First-principles data

| formula | space group | system | method | result | experimental value |
|---|---|---|---|---|---|
| tetragonal Ba3Zr2TiO9 | P4/mmm, #123 | - | r2SCAN | a 4.152 Å; length of lattice vector c 12.37 Å; mass density 6.123 g/cc; average nearest-neighbor distance 2.210 Å | - |
| tetragonal ErTi3Ni4 | P4/mmm, #123 | - | PBE | a 4.283 Å; length of lattice vector c 6.478 Å | - |
| rhombohedral ordered GaP0.5Sb0.5 | R3m, #160 | +1% biaxial strain in the (0001) plane | PBE | a 4.188 Å; length of lattice vector c 20.30 Å; mass density 4.721 g/cc; average nearest-neighbor distance 2.474 Å; shortest P–X distance (X in the first shell) 2.381 Å; longest P–X distance (X = first-shell neighbor) 2.517 Å | - |
| Ga4AsSb3 | Amm2 | - | PBE | a 4.316 Å; cell length b 8.630 Å; length of lattice vector c 12.20 Å; mass density 5.254 g/cc; average nearest-neighbor distance 2.596 Å | - |
| tetragonal RuPd2NiGe2 | P-4m2, #115 | -0.5% biaxial strain in the (001) plane | PBEsol | a 3.616 Å; length of lattice vector c 6.447 Å; mass density 10.20 g/cc; average nearest-neighbor distance 2.429 Å; shortest Ru–X distance (X in the first shell) 2.423 Å; longest Ru–X distance (X = first-shell neighbor) 2.557 Å | - |
| tetragonal InGa5Sc2N8 | P-42m, #111 | -1% uniaxial strain along [001] | PBEsol | a 4.645 Å; length of lattice vector c 9.270 Å; mass density 5.524 g/cc; average nearest-neighbor distance 1.987 Å; shortest Ga–X distance (X in the first shell) 1.956 Å; longest Ga–X distance (X = first-shell neighbor) 1.968 Å | - |
| purple plague (AuAl2) | Fm-3m | at 5 GPa | PBEsol | a 5.933 Å; mass density 7.979 g/cc; average nearest-neighbor distance 2.569 Å; shortest Au–X distance (X in the first shell) 2.569 Å; longest Au–X distance (X = first-shell neighbor) 2.569 Å; relative volume change -3.898 % | AuAl2 (cF12, Fm-3m) at ambient pressure: a = 5.997 Å; AuAl2 (fcc, Fm-3m) at ambient pressure: density 7.71 g/cm³ (X-ray density from lattice constant) |
| monoclinic Ta4AlSiC2 | Pm, #6 | at 20 GPa | PBEsol | a 4.642 Å; cell length b 2.994 Å; length of lattice vector c 7.370 Å; mass density 13.15 g/cc; average nearest-neighbor distance 2.168 Å; first-shell ⟨d⟩ at the Ta site 2.176 Å | - |